Calculations on tin on the arsenic site (SnAs) (next to 4 Ga) in Ga$_3$Al$_2$N$_3$As$_2$ [No. 160] (Sn doping level: 25%) with GGA-PBEsol yield a N(E) within ~0.4 eV of E$_F$ of 0.225 states/eV per atom. Calculations on neutral antisite zirconium on the aluminum sublattice (ZrAl) (next to 5 Al, 8 Cu and 1 Zr) in ZrCu$_7$Al$_5$ [No. 8] (26-site supercell) with r²SCAN-L yield a N(E) within ~0.4 eV of E$_F$ of 0.348 states/eV per atom.